4H-SiC (space group P63mc), Cl on C's site next to interstitial N, 4H polytype, charge -1, spin 1/2, on the hexagonal site of C, about Cs symmetry, nucleus: Cl with 3 Si at 1.94 to 2.41 Å and 1 N at 2.16 Å, part of the defect, 1.94 Å from the atom with the most spin; DD-PBE0 on HSE06 geometries (remark: the isotropic part lacks core polarization); a_iso(³⁵Cl) 22.7 MHz; b(³⁵Cl) (with A∥ = a + 2b) 3.11 MHz